DFT results

An O atom (bonded to 2 In and 2 Zn; 2.75 Å from the defect) at interstitial H (charge +1; as a hydroxyl; nearest metals Zn at 2.3 Å, In at 2.5 Å, In at 2.6 Å, Ga at 2.8 Å and Zn at 3.0 Å) in am-InGaZnO4 was studied in DFT-r2SCAN (remark: such values missed their lab check; a learned potential made the glass; the sign means little, as η is near 1), where its electric quadrupole coupling constant C_Q of the O-17 nucleus equals -2.08 MHz and its η_Q equals 0.91.